Computed values

With rev-vdW-DF2, we obtain for α-GeTe (space group R3m, #160) a ΔE relative to the B1 phase of -18.13 meV atom⁻¹.
With PET-OMAD-S+D3(BJ) (machine-learned potential), we obtain for cubic AgCl (space group Pm-3m, #221) a ΔE relative to the B1 phase of 92.56 meV atom⁻¹.
Calculations on wurtzite MgO with r²SCAN yield a ΔE relative to the B1 phase of 113.9 meV atom⁻¹.
With WC, we obtain for LiCl (space group Pm-3m) a ΔE relative to the B1 phase of 259.6 meV atom⁻¹.